Calculated properties

NbSb in #63
functional: DFT-r2SCAN
formation energy: -0.29 eV/atom

clinopyroxene CaMnGe2O6
functional: r2SCAN+U, with HSE06's ε∞
highest vibration at Γ, with the longitudinal shift: 875 cm⁻¹
largest principal refractive index: 1.85

Mg2Cu3Ge in #194
functional: DFT-r2SCAN
bulk modulus: 104 GPa

Fe3Ir4 (105) in #139
functional: DFT-r2SCAN
surface energy: 2.57 J/m2